Computed values

Q: What does PET-MAD-S 1.6 (machine-learned potential) give for a (11-20)-oriented InGaZnO4 surface (space group R3m) (8.2 Å slab)?
A: The surface energy per unit area is 1.26 J/m2.

Q: What does MACE-MPA-0 (machine-learned potential) give for a (110)-oriented LiSi2N3 surface (space group Cmc21) (9.2 Å slab)?
A: The surface energy per unit area is 1.78 J/m2.

Task: estimate the PET-OMat-S (machine-learned potential) result for a (10-10)-oriented CrGeTe2 surface (space group P-3m1) (7.2 Å slab).
Answer: surface energy per unit area 0.15 J/m2

Q: What does DFT (PBE) give for a (11-20)-oriented Pb4SnS2Se3 surface (space group R-3m) (4.3 Å slab)?
A: The surface energy per unit area is 0.16 J/m2.

Q: What does DFT (PBEsol) give for a (11-20)-oriented Ga2NAs surface (space group R3m) (7.2 Å slab)?
A: The surface energy per unit area is 0.28 J/m2.

Q: What does DFT (PBEsol) give for a (11-20)-oriented ordered Ga0.5Al0.5As0.5Sb0.5 surface (space group P3m1) (6.2 Å slab)?
A: The surface energy per unit area is 0.60 J/m2.

Q: What does DFT (r2SCAN) give for the (110) face of clinocervantite (SbO2) (10.1 Å slab)?
A: The surface energy per unit area is 1.48 J/m2.

Q: What does DFT (r2SCAN) give for the (110) surface of WMoSi4 (space group Cmme) (5.9 Å film) (remark: doubtful: it includes the strain energy of another functional's geometry)?
A: The surface energy per unit area is 2.56 J/m2.

Task: estimate the DFT (PBEsol) result for a (001)-oriented MnP-type NiSi surface (space group Pnma) (8.3 Å slab).
Answer: surface energy per unit area 2.11 J/m2

Task: estimate the PET-OMat-S (machine-learned potential) result for a (11-20)-oriented ordered AlP0.2As0.6Sb0.2 surface (space group R3m) (6.1 Å slab).
Answer: surface energy per unit area 0.68 J/m2

Task: estimate the DFT (PBE) result for a (100)-oriented ordered TiNiGe0.5Si0.5 surface (space group Pmn21) (7.4 Å slab).
Answer: surface energy per unit area 2.33 J/m2

Task: estimate the DFT (PBE) result for the (001) surface of α-cristobalite SiO2 (space group P41212) (8.7 Å film) (remark: doubtful: it includes the strain energy of another functional's geometry).
Answer: surface energy per unit area 1.96 J/m2
Experimentally, SiO2 (amorphous) has a mean surface energy of 0.27 J/m² (surface enthalpy).